DFT results

Task: estimate the SevenNet-0 (machine-learned potential) result for Zr substituting for Hf (3-fold site) in Hf8C4N [R-3m] (1 in 16).
Answer: energy of substitution 0.16 eV

Task: estimate the PET-OMat-S (machine-learned potential) result for Ge_Si in Be2Si2P3As [C2] (1 in every 16 substituted).
Answer: energy of substitution 0.37 eV

Task: estimate the HSE06 result for Cl_N (site 2 of 2) in beta-NaFeO2-type MgSiN2 (1 in every 16 substituted) (remark: doubtful).
Answer: energy of substitution 5.56 eV

Task: estimate the PBEsol result for Ga_Sn in A15 Nb3Sn (1 in every 8 substituted).
Answer: energy of substitution 0.12 eV

Q: What does SevenNet-0 (machine-learned potential) give for Ti_Ta in Ta2Nb2CrC5 [R-3m] (1 in every 8 substituted)?
A: The energy of substitution is -0.83 eV.

Q: What does r2SCAN give for Rh_Co in MgTaRuCo [F-43m] (1 in every 8 substituted)?
A: The energy of substitution is -1.28 eV.

Task: estimate the vdW-DF-cx result for Hf_Zr in Sc3Zr [P-6m2] (1 in every 9 substituted) (remark: doubtful: it includes the strain energy of another functional's geometry).
Answer: energy of substitution 0.04 eV

Q: What does SevenNet-l3i5 (machine-learned potential) give for Cl substituting for F (site 1 of 3) in CuZnF5 [C2/c] (1 in 20) (remark: not the ground state)?
A: The energy of substitution is 1.71 eV.

Q: What does HSE06 give for W_Au in A15 Ti3Au (1 in every 8 substituted)?
A: The energy of substitution is 2.03 eV.

Task: estimate the SevenNet-0 (machine-learned potential) result for O_F (site 3 of 3) in Mg2AgF5 [Cmcm] (1 in every 30 substituted).
Answer: energy of substitution 2.71 eV

Q: What does vdW-DF give for Si_In in HfPdAgIn [F-43m] (1 in every 8 substituted) (remark: doubtful: it includes the strain energy of another functional's geometry)?
A: The energy of substitution is 0.39 eV.

Q: What does PBEsol give for Si_Mn in MnAl12 [Im-3] (1 in every 4 substituted) (remark: doubtful)?
A: The energy of substitution is 3.01 eV.

Q: What does r²SCAN+D3(BJ) give for Si_Ga (next to 2 As and 2 P) in Ga3Al4PAs6 [Cm] (1 in every 6 substituted) (remark: doubtful: it includes the strain energy of another functional's geometry)?
A: The energy of substitution is 1.61 eV.

Q: What does rVV10 give for Rh substituting for Ge in GeS2 [P42/nmc] (1 in 8)?
A: The energy of substitution is 1.57 eV.

Q: What does AM05 give for Co substituting for Cu in Pt7Cu [Fm-3m] (1 in 4) (remark: doubtful: it includes the strain energy of another functional's geometry)?
A: The energy of substitution is 0.43 eV.

Task: estimate the r2SCAN result for Cd_Cu (next to 6 Hf and 3 Zn) in HfCuZn [P31m] (1 in every 9 substituted).
Answer: energy of substitution 1.13 eV

Q: What does r²SCAN+SOC give for Cd_In (site 1 of 2) in Mg12AuIn3 [P4/mmm] (1 in every 6 substituted)?
A: The energy of substitution is 0.25 eV.

Q: What does LDA give for Sb_N (site 4 of 6) in AlB2N3 [Pm] (1 in every 36 substituted) (remark: doubtful: it includes the strain energy of another functional's geometry)?
A: The energy of substitution is 11.19 eV.

Task: estimate the HSE06 result for Mn_Zr in t-ZrO2 (1 in every 8 substituted) (remark: doubtful: it includes the strain energy of another functional's geometry).
Answer: energy of substitution 6.98 eV

Q: What does PBEsol give for Ta_Ca (next to 6 Ge) in CaInGe [P6_3/mmc] (1 in every 12 substituted)?
A: The energy of substitution is 3.35 eV.

Task: estimate the MACE-MPA-0 (machine-learned potential) result for Nb_Mo in WMo2Cr [P4/mmm] (1 in every 16 substituted).
Answer: energy of substitution -0.29 eV

Q: What does r2SCAN give for Ag_Y in β-Y2Si2O7 [C2/m] (1 in every 6 substituted)?
A: The energy of substitution is 11.46 eV.

Q: What does WC give for Cd substituting for Al (site 1 of 2) in Ba2AlTaO6 [R-3m] (1 in 4) (remark: doubtful: it includes the strain energy of another functional's geometry)?
A: The energy of substitution is 6.65 eV.

Q: What does SevenNet-l3i5+D3(BJ) (machine-learned potential) give for S substituting for P in InGaPSb [I212121] (1 in 8)?
A: The energy of substitution is -0.32 eV.

Q: What does HSE06 give for N substituting for Se (next to 3 Mg and 3 Sc) in MgScSe2 [P-3m1] (1 in 18)?
A: The energy of substitution is 0.68 eV.

Q: What does vdW-DF-cx give for Te substituting for Se (4-fold site) in NaSe2 [I-42d] (1 in 32) (remark: doubtful: it includes the strain energy of another functional's geometry)?
A: The energy of substitution is 0.30 eV.

Task: estimate the PET-MAD-S 1.6 (machine-learned potential) result for Zn substituting for Ag in Ba5Ag2Sn [Fmmm] (1 in 8).
Answer: energy of substitution 0.28 eV

Q: What does HSE06 give for Hf_K in KNbO3 [Pm] (1 in every 6 substituted)?
A: The energy of substitution is 0.63 eV.

Q: What does r2SCAN give for Li substituting for Co in delafossite PdCoO2 [R-3m] (1 in 7)?
A: The energy of substitution is -0.06 eV.

Q: What does r2SCAN give for Mo substituting for Pt in PtTe [R-3m] (1 in 14) (remark: doubtful: it includes the strain energy of another functional's geometry)?
A: The energy of substitution is 1.45 eV.

Q: What does optPBE-vdW give for S_Se (next to 2 Hf and 1 Te) in a sheet of HfTeSe4 (1 in every 24 substituted) (remark: doubtful: it includes the strain energy of another functional's geometry)?
A: The energy of substitution is -0.43 eV.

Q: What does WC give for Nb_V in C15 Laves phase TaV2 (1 in every 16 substituted) (remark: doubtful: it includes the strain energy of another functional's geometry)?
A: The energy of substitution is 0.37 eV.